Simulation summary

* Ti₂TaNbRu₄ (space group No. 123), under uniaxial strain of +2% in the [110] direction: PET-OMAD-S (machine-learned potential) strain-induced change in total energy 2.467 meV atom⁻¹, σ (uniaxial, tension positive) 2.654 GPa
* rock-salt RbI: HSE06@PBE theoretical VBM–CBM gap 4.83 eV [measured: band gap = 6.0 eV (rocksalt, 80 K, direct, Γ15(3/2)-Γ1 interband threshold, optical absorption)]
* Mn₃Cu₃CdAl₅ (space group No. 99): DFT-PBEsol E_form -0.17 eV per atom
* Li₃AgMn₂O₆ (space group No. 12): DFT (r2SCAN) max. atomic spin moment m_s 3.030 μB
* MoFeCuMg (space group P4mm): PET-OMat-S (machine-learned potential) E_form 0.28 eV per atom
* Ta₂NbWAl₁₂ (space group No. 47): DFT-PBEsol average DOS within approximately ±0.4 eV of the Fermi level 0.242 states/eV per atom, Voigt–Reuss–Hill shear modulus 105.0 GPa, Hill-averaged Young's modulus 252.3 GPa
* Ba4Zr3VO12 (space group P4/mmm): DFT (r2SCAN) max. atomic spin moment m_s 0.980 μB
* HgAu₂SiS₄, isolated sheet: HSE06@PBE theoretical VBM–CBM gap 1.82 eV
* AlInN₂ (space group No. 160): DFT-PBEsol V/N 12.9 Å³ per atom
* HgCd3S2Se2 (space group P3m1): MACE-MPA-0 (machine-learned potential) V/N 28.4 Å³ per atom
* LaTe (space group No. 225), constrained to the LaSe lattice: PET-OMAD-S (machine-learned potential) elastic stiffness coefficient c11 342.1 GPa, elastic stiffness coefficient c12 43.14 GPa, elastic stiffness coefficient c44 -2.81 GPa
* VPtSSe₃ (space group No. 156), biaxially strained by +1.6% in the (0001) plane: revTPSS net magnetic moment μ 0.20 μB per atom